When Ir on Nb's site in amorphous NbN (mean over sites) is calculated with RPBE on r2SCAN geometries (remark: not checked against measurements; a learned potential made the glass; some hops end in hardly any well; some hops don't start from their lowest state; sites were chosen for an easy hop of the host's atom), the barrier to hop into a neighbouring Nb vacancy is 1.15 eV. When amorphous NbN with one Nb atom replaced by W (site-averaged) is calculated with PBEsol on r2SCAN geometries (remark: not checked against measurements; a learned potential made the glass; the electronic state varies in some hops; sites were chosen for an easy hop of the host's atom), the barrier to hop into a neighbouring Nb vacancy is 1.58 eV and the activation energy of the vacancy hop relative to Nb's own (barrier difference less binding) is 0.09 eV.